Calculated properties

Within transition-state theory on optB88-vdW//r2SCAN+rVV10, (1,3-cyclohexadiene)(p-cymene)ruthenium adsorbed on amorphous SiO$_{2}$ surface with an OH density of 4.1 nm⁻² (surface cell area 1.45 nm², p = 10 Pa) (remark: not checked against measurements; one patch of a glass that a learned potential made; the slab has a lower form) is found to have a log10 of the equilibrium fractional coverage by the intact molecule, ignoring reactions (250 °C) of -1.2.